Calculations on the rhombohedral Al2O3(0001)/cubic Ir(111) interface with r2SCAN+rVV10 (remark: this method missed its lab check) yield a normal component of the film's electronic dielectric tensor of 3.09.